First-principles data

r²SCAN+rVV10 with HSE06 band edges predicts that full-Heusler Co2FeAl(100)/cubic LiBr(100) (remark: this method failed a lab check: a barrier's change between two metals on one substrate) has an electron barrier of 2.21 eV and a hole barrier of 3.92 eV. r²SCAN+rVV10 with HSE06 band edges predicts that delafossite PtCoO2(11-20)/trirutile MgSb2O6(100) (remark: this method failed a lab check: a barrier's change between two metals on one substrate) has an electron barrier of 0.819 eV and a hole barrier of 2.45 eV. Measurements on Au on ZnTe find a Schottky barrier for holes of 0.65 eV. r²SCAN+rVV10 with HSE06 band edges predicts that face-centered cubic Au(111)/cubic ZnTe(111)A, lattice match 4 (remark: this method failed a lab check: a barrier's change between two metals on one substrate) has an electron barrier of 1.43 eV and a hole barrier of 0.599 eV. r²SCAN+rVV10 with HSE06 band edges predicts that rhombohedral Sb(0001)/cubic BaF2(111) (remark: this method failed a lab check: a barrier's change between two metals on one substrate) has an electron barrier of 3.95 eV and a hole barrier of 4.88 eV. r²SCAN+rVV10 with HSE06 band edges gives pyrite-type PdSb2(100)/rhombohedral YOF(0001) (remark: this method failed a lab check: a barrier's change between two metals on one substrate) an electron barrier of 3.64 eV and a hole barrier of 3.02 eV. r²SCAN with hybrid band edges gives amorphous Al0.5Ta0.5O1.22N0.52 on GaN (remark: a learned potential made the glass; this method failed a lab check: barrier for electrons) an electron barrier of 1.18 eV. r²SCAN+rVV10 with HSE06 band edges predicts that cubic AcH2(111)/hexagonal BeO(11-20) (remark: this method failed a lab check: a barrier's change between two metals on one substrate) has an electron barrier of 3.86 eV and a hole barrier of 5.74 eV. r²SCAN+rVV10 with HSE06 band edges gives orthorhombic YGe(010)/cubic NaBr(110) (remark: this method failed a lab check: a barrier's change between two metals on one substrate) an electron barrier of 0.397 eV and a hole barrier of 4.94 eV. r²SCAN+rVV10 with HSE06 band edges gives Pnma Cr3C(011) on R-3c LaAlO3(11-20) (remark: this method failed a lab check: a barrier's change between two metals on one substrate) an electron barrier of 0.723 eV and a hole barrier of 4.52 eV. r²SCAN+rVV10 with HSE06 band edges predicts that face-centered cubic Au(111)/trigonal SrMg2Bi2(0001) (remark: this method failed a lab check: a barrier's change between two metals on one substrate) has an electron barrier of 0.771 eV. r²SCAN with HSE06 band edges predicts that Zr/BeTe(110) (remark: this method failed a lab check: a barrier's change between two contacts on one III–V crystal; this method failed a lab check: a barrier's change between two nitrides or other such compounds on Si or Ge) has an electron barrier of 1.29 eV and a hole barrier of 1.12 eV. r²SCAN+rVV10 with HSE06 band edges gives hexagonal MoC(10-10)/cubic Y3Al5O12(110) (remark: this method failed a lab check: a barrier's change between two metals on one substrate) an electron barrier of 3.45 eV and a hole barrier of 2.80 eV. r²SCAN+rVV10 with HSE06 band edges predicts that face-centered cubic Pt(111)/hexagonal BN(0001) (remark: this method failed a lab check: a barrier's change between two metals on one substrate) has an electron barrier of 3.75 eV and a hole barrier of 1.77 eV. r²SCAN with HSE06 band edges predicts that Pt2Ge/InP(110) (remark: this method failed a lab check: a barrier's change between two contacts on one III–V crystal; this method failed a lab check: a barrier's change between two nitrides or other such compounds on Si or Ge) has an electron barrier of 0.381 eV and a hole barrier of 0.955 eV. Experimentally, Sc on Si has a Schottky barrier for electrons of 0.3 eV (lightly doped n-type, diode saturation current). Experimentally, Sc on Si (amorphous, a-Si:H) has a Schottky barrier for holes of 0.97 eV (film, hydrogenated amorphous Si, p-type, no intentional insulating layer, dark I-V). r²SCAN with HSE06 band edges predicts that Sc/Si(110) has an electron barrier of 0.361 eV and a hole barrier of 0.757 eV. In experiments on In on PbO, the Schottky barrier for electrons is 0.93 eV (300 K). r²SCAN+rVV10 with HSE06 band edges gives bct In(101)/orthorhombic PbO(100) (remark: this method failed a lab check: a barrier's change between two metals on one substrate) an electron barrier of 0.881 eV and a hole barrier of 2.02 eV.